Calculated properties

ZrNbSe4 (P2/m), two-dimensional structure, 2 layers thick
functional: r2SCAN meta-GGA
work function: 5.19 eV

Zr2TiNb2N5 (110) (I4mm), d_slab = 8.8 Å
functional: r2SCAN meta-GGA
mean distance to the nearest neighbour: 2.152 Å
distance between the film's outermost nuclei: 7.222 Å
shortest distance between two atoms: 2.005 Å

IrSiTe (P21/c), (010) surface, 9.4 Å film
functional: PET-OMat-S (machine-learned potential)
surface energy: 1.27 J/m²

Fe3Ni5 (Cmmm)
functional: MEAM (force field)
elastic Debye temperature: 460.1 K

ordered Ba0.5Sr1.5LaO3 (C2)
functional: MACE-MPA-0 (machine-learned potential)
transverse speed of sound in a polycrystal: 2.700 km/s
elastic Debye temperature: 335.5 K

ordered Hf0.5Ti0.5Te2 (P2/m)
functional: rVV10
remark: without LO-TO splitting
highest zone-center phonon frequency: 224 cm⁻¹

La2AuAl7 (P4mm), Pb substituting for Al (site 2 of 5), 1 in 28
functional: r2SCAN+SOC
remark: doubtful: it includes the strain energy of another functional's geometry
substitution energy: 0.92 eV

MgTi4S8 (R-3m), substitutional phosphorus on the sulfur site (3-fold site), 1-in-32 replacement
functional: HSE03
density of states within about 0.4 eV of the Fermi level: 0.344 states/eV per atom

ScAuSn, (10-10)-oriented slab, ~8 Å thick, indexed on the ordered crystal's axes, outermost Au replaced by Pd
functional: r2SCAN meta-GGA
work function: 4.57 eV

Ir2CuZn5 (I4/mmm), substitutional rhodium on the iridium site, 1-in-8 replacement
functional: r2SCAN meta-GGA
substitution energy: -0.57 eV

Ga3NPAs (010) (Imm2), d_slab = 5.5 Å
functional: r2SCAN meta-GGA
calculated smallest direct gap: 0.290 eV

Ti2Ge (P4/nmm), substitutional hafnium on the titanium site (5-fold site), 1-in-16 replacement
functional: DFT (PBEsol)
density of states within about 0.4 eV of the Fermi level: 0.867 states/eV per atom